Calculated properties

We ran r2SCAN+rVV10 with dielectric-dependent hybrid r2SCAN band edges on a F-43m ZnS(110)/P-4m2 Ga2AsP(100) [zincblende (110)] heterostructure, fit 3 (remark: this method missed its lab check) and found that its band offset VBM(film) − VBM(substrate) is -1.69 eV and its band offset CBM(film) − CBM(substrate) is 0.43 eV.
When Fm-3m PtSn2(110) on Cmce BaSiN2(010) is calculated with r2SCAN+rVV10 (remark: this method failed a lab check: work of separation), the work of separation per unit area is 0.70 J/m².